{"compound": "RuIr7", "space_group": "Fm-3m", "method": "GFN1-xTB (tight binding)", "longitudinal speed of sound in a polycrystal [km/s]": 4.308, "transverse speed of sound in a polycrystal [km/s]": 2.451, "elastic Debye temperature [K]": 328.7}
{"compound": "Cu3VSe3Te", "space_group": "R3m", "method": "HSE06", "density [g/cm³]": 5.321, "mean distance to the nearest neighbour [Å]": 2.379, "lattice constant a [Å]": 8.227, "lattice constant c [Å]": 9.682, "mean distance from the Se site to its 4 nearest neighbours [Å]": 2.391}
{"compound": "Ti3Au", "space_group": "P4/mmm", "system": "(001) plane strained biaxially by -1%", "method": "PBEsol", "remark": "without LO-TO splitting", "highest zone-center phonon [cm⁻¹]": 277}
{"compound": "ordered ZnSe0.6S0.2Te0.2", "space_group": "Cm", "method": "r2SCAN", "lowest optical phonon at the zone centre (negative if imaginary) [cm⁻¹]": 50.25, "mean electronic relative permittivity": 6.554, "long-wavelength refractive index (mean over directions)": 2.560}
{"compound": "Fe4Ga3", "space_group": "I4/mmm", "method": "PET-OMat-S (machine-learned potential)", "bulk modulus [GPa]": 114}
{"compound": "CsNaCdS2", "space_group": "I-4m2", "method": "LDA", "lowest optical phonon at the zone centre (negative if imaginary) [cm⁻¹]": 52.88}
{"compound": "SrV2O6", "space_group": "C2/m", "system": "(010) biaxial strain, ε_∥ = +2.4%, ε_⊥ = 0", "method": "CHGNet 0.3.0+D3(BJ) (machine-learned potential)", "energy relative to the unstrained cell [meV/atom]": 4.167, "mean in-plane stress, positive in tension [GPa]": 1.857}
{"compound": "TiTa2W3", "space_group": "P-3m1", "method": "LDA", "density of states within about 0.2 eV of the Fermi level [states/eV per atom]": 1.061}
{"compound": "MgZn2O3", "space_group": "I-4m2", "system": "(110) plane strained biaxially by -0.75%", "method": "r2SCAN", "energy relative to the unstrained cell [meV/atom]": 0.480, "mean in-plane stress, positive in tension [GPa]": -0.820}
{"compound": "Ca3Mn2O5", "space_group": "Immm", "method": "rigid-ion Morse (force field)", "remark": "doubtful: it relaxed to a cell whose proportions differ from the given one's by over 8%", "lowest optical phonon at the zone centre (negative if imaginary) [cm⁻¹]": -163.4}
{"compound": "WNb", "space_group": "P21/m", "method": "LDA", "density of states within about 0.4 eV of the Fermi level [states/eV per atom]": 0.715}
{"compound": "Ir2TiAl4", "space_group": "R-3m", "method": "r2SCAN", "remark": "without LO-TO splitting", "highest zone-center phonon [cm⁻¹]": 394}
{"compound": "ordered InP0.5As0.25Sb0.25", "space_group": "I-42m", "method": "rMGGAC", "hole mass (harmonic mean over directions) [m_e]": 0.208}
{"compound": "CsSnH", "space_group": "P21/m", "method": "PBEsol", "remark": "doubtful", "mean electronic relative permittivity": 8.007, "long-wavelength refractive index (mean over directions)": 2.830}
{"compound": "Sc2BiS4", "space_group": "C2/m", "method": "r2SCAN", "mean distance from the Bi site to its 6 nearest neighbours [Å]": 3.025}
{"compound": "MgLa2O4", "space_group": "Imma", "method": "HSE06", "bulk modulus [GPa]": 97}